compound  space group  system  functional  result
La4Cu4O4SSe3  P4mm  +1.6% uniaxial strain along [110]  WC  calculated band gap 1.64 eV
C10H12N2  P-1  -  B1WC  calculated band gap 3.98 eV
Zr2AlO5  Cmcm  -  r²SCAN  density 4.793 g/cm³; mean distance to the nearest neighbour 1.952 Å; lattice constant a 3.863 Å; lattice constant b 10.61 Å; lattice constant c 9.790 Å; mean distance from the Zr site to its 6 nearest neighbours 2.164 Å
Ba2NiAs2  I4/mmm  -  GGA-PBEsol  net moment 0.17 μB/atom